First-principles data

r2SCAN+rVV10 run on AuRbTe (space group Pmma, #51) finished: ρ = 6.37 g cm⁻³, formation energy with respect to competing phases = -55 meV per atom, cohesive energy Ec = 3.10 eV per atom